InGaZnO4 in the amorphous phase, In atom (bonded to 4 O; to 5 O without the defect; 2.06 Å from the defect) at an O vacancy (charge 0; the missing O was bonded to 3 In; nearest metals In at 1.7 Å, In at 1.8 Å, In at 2.1 Å, Zn at 3.1 Å and In at 3.2 Å) / DFT-r2SCAN (remark: such values missed their lab check, which had only other elements; a learned potential made the glass) / ¹¹⁵In NMR quadrupolar coupling parameter C_Q 189 MHz / η_Q 0.77
amorphous indium gallium zinc oxide with an atomic ratio of In:Ga:Zn = 3:1:2, In atom (bonded to 6 O at 2.08 to 2.36 Å), defect-free, quenched sample 5 / HSE06 on r2SCAN geometries (remark: such values missed their lab check, which had only other elements; a learned potential made the glass) / ¹¹⁵In NMR quadrupolar coupling parameter C_Q -168 MHz